At the RPBE level, lattice diffusion of Rh in Rh (remark: the same calculation in r2SCAN missed its lab check) shows a migration barrier of the Rh vacancy of 1.74 eV and a migration barrier of the Rh self-interstitial of 0.20 eV.